Simulation summary

At the r2SCAN shifted to the HSE06 gap level, CuInVO5 in P21/c, No. 14 shows a refractive index at 589 nm (at 3° from c) of 2.07, a refractive index at 589 nm (nearly perpendicular to the bc plane) of 2.10 and a refractive index at 589 nm (along b) of 2.11.

At the r2SCAN shifted to the HSE06 gap level, AcAg2BS4 in I222, No. 23 shows a refractive index at 589 nm (along a) of 2.82, a refractive index at 589 nm (along b) of 2.83 and a refractive index at 589 nm (along c) of 2.66.

According to r2SCAN shifted to the HSE06 gap with spin–orbit coupling, K3Bi2(AsO4)3 in C2/c, No. 15 has a refractive index at 589 nm (at 36° from c) of 1.91, a refractive index at 589 nm (along b) of 1.93 and a refractive index at 589 nm (at 11° from a) of 1.93.

According to r2SCAN+rVV10 shifted to the HSE06 gap, RbInP2S7 in C2, No. 5 has a refractive index at 589 nm (perpendicular to the ab plane) of 2.27, a refractive index at 589 nm (along b) of 2.34 and a refractive index at 589 nm (along a) of 2.38.

According to r2SCAN shifted to the HSE06 gap, BaPdWO6 in P312 has a refractive index at 589 nm (across c) of 2.44 and a refractive index at 589 nm (along c) of 2.16.

According to r2SCAN+rVV10 shifted to the HSE06 gap, MgCl2·2H2O in C2/m, No. 12 has a refractive index at 589 nm (at 38° from c) of 1.58, a refractive index at 589 nm (along b) of 1.61 and a refractive index at 589 nm (at 47° from a) of 1.66.

According to r2SCAN+rVV10 shifted to the HSE06 gap, SnH2F4 in Cc has a refractive index at 589 nm (at 33° from c) of 1.58, a refractive index at 589 nm (along b) of 1.59 and a refractive index at 589 nm (at 21° from a) of 1.65.

According to r2SCAN+rVV10 shifted to the HSE06 gap, C8H5F3N2O in P-1 has a refractive index at 589 nm (at 20° from b) of 1.49, a refractive index at 589 nm (at 34° from a) of 1.80 and a refractive index at 589 nm (at 15° from c) of 2.16.

According to r2SCAN+rVV10 shifted to the HSE06 gap, C18H20N2O6S2 in C2, No. 5 has a refractive index at 589 nm (along a) of 1.67, a refractive index at 589 nm (along b) of 1.70 and a refractive index at 589 nm (perpendicular to the ab plane) of 1.84.

According to r2SCAN+rVV10 shifted to the HSE06 gap, SrCaMgSbP in Cmc21 has a refractive index at 589 nm (along a) of 3.25, a refractive index at 589 nm (along b) of 3.38 and a refractive index at 589 nm (along c) of 3.44.

According to r2SCAN+rVV10 shifted to the HSE06 gap, Sr2InAlSe5 in Cmc21 has a refractive index at 589 nm (along a) of 2.74, a refractive index at 589 nm (along b) of 2.69 and a refractive index at 589 nm (along c) of 2.76.

At the r2SCAN+rVV10 shifted to the HSE06 gap level, RbHC4O4Cl6 in C2/c shows a refractive index at 589 nm (at 53° from a) of 1.63, a refractive index at 589 nm (at 35° from c) of 1.67 and a refractive index at 589 nm (along b) of 1.76.